* TcTe2O6 (space group I4cm, tetragonal): r²SCAN heat of formation -1.22 eV per atom
* Mn4B6O12Te (space group I-43m, cubic): r²SCAN+U modulus of rigidity (G) 73 GPa, Young's modulus (Y) 191 GPa
* L10 Ni2FeGa (space group I4/mmm, tetragonal): r²SCAN magnetization M 1.04 μ_B/atom; vs observed: Ni2FeGa (orthorhombic martensite): saturation moment per atom 0.792 μB (5 K)
* AlOF (space group Pmn21, orthorhombic): G0W0 from r²SCAN minimum direct band gap E_g (G0W0 on r2SCAN) 8.49 eV, lowest direct bandgap relative to the fundamental bandgap (one-shot GW from r2SCAN) 0.00 eV
* β-InSe (space group P63/mmc, hexagonal): r²SCAN+rVV10 mass density 5.44 g/cm3, decomposition energy ΔE_d (compound minus competing phases) -41 meV per atom, E_coh 3.33 eV per atom; vs observed: density 5.55 g/cm³ (hexagonal)
* Cr5Sn2S6 (space group P-3m1, trigonal): r²SCAN average volume per atom 17.6 Å^3/atom
* Sb4S3 (space group R-3m, rhombohedral): r²SCAN+rVV10 modulus of rigidity (G) 20 GPa, Young's modulus (Y) 51 GPa
* vaterite LuBO3 (space group C2/c, monoclinic): r²SCAN magnetization M 0.00 μ_B/atom
* Cu3Si3B2 (space group P-1): r²SCAN average volume per atom 12.8 Å^3/atom
* AgFe2SnC2O4F12 (space group C2/m, monoclinic): r²SCAN+rVV10 (remark: the magnetic order is undecided) magnetization M 0.41 μ_B/atom
* TaMoMn3Si (space group P63mc, hexagonal): r²SCAN (remark: the magnetic order is undecided) magnetization M 0.00 μ_B/atom
* BaN2 (space group I4/mmm, tetragonal): r²SCAN magnetization M 0.00 μ_B/atom